DFT results

Q: What does rVV10 give for a two-dimensional structure of ordered SnS$_{1.6}$Se$_{0.4}$ in C2/m (2-layer slab)?
A: The hole effective mass (harmonic mean over directions) is 0.471 mₑ.

Task: estimate the hybrid DFT (HSE06) result for InN$_3$Sc$_2$ in I4/mmm (remark: doubtful: two programs disagree under PBEsol).
Answer: hole effective mass (harmonic mean over directions) 0.462 mₑ

Task: estimate the hybrid DFT (HSE06) result for Zn2SnGeO6 in R3.
Answer: hole effective mass (harmonic mean over directions) 3.306 mₑ and ΔE$_{mix}$ vs. R3c ZnSnO$_3$ and R3c ZnGeO$_3$ 3.890 meV per atom

Q: What does DFT (PBEsol) give for tetragonal O$_3$SnTi in P4mm?
A: The hole effective mass (harmonic mean over directions) is 0.458 mₑ.

Q: What does DFT (r2SCAN) give for AgBr$_3$Cl$_3$KRe in P1 (remark: doubtful)?
A: The hole effective mass (harmonic mean over directions) is 3.115 mₑ.

Q: What does rVV10 give for FGaS in Pnnm?
A: The hole effective mass (harmonic mean over directions) is 0.939 mₑ.

Q: What does mBJ give for ordered Ba$_{0.5}$Sr$_{0.5}$Al$_2$S$_2$Se$_2$ in C222?
A: The hole effective mass (harmonic mean over directions) is 0.996 mₑ.

Task: estimate the r2SCAN+rVV10 result for a two-dimensional structure of ordered W$_{0.5}$Mo$_{0.5}$Se$_{0.5}$Te$_{1.5}$ in Pmn2$_1$ (2-layer slab).
Answer: hole effective mass (harmonic mean over directions) 0.553 mₑ

Task: estimate the rev-vdW-DF2 result for a two-dimensional structure of Hf$_2$Se$_6$Zr in C2/m (1 monolayer).
Answer: hole effective mass (harmonic mean over directions) 0.173 mₑ

Q: What does DFT (r2SCAN) give for AgAlSe$_4$Zn$_2$ in I$\bar{4}$2m?
A: The hole effective mass (harmonic mean over directions) is 0.400 mₑ.

Q: What does r2SCAN+D3(BJ) give for a two-dimensional structure of Bi$_2$Te$_3$ in R3m (1 monolayer) (remark: doubtful)?
A: The hole effective mass (harmonic mean over directions) is 0.503 mₑ.

Task: estimate the rev-vdW-DF2 result for a sheet of Sn3Se2S4 in P-1 (1 layer).
Answer: hole effective mass (harmonic mean over directions) 0.461 mₑ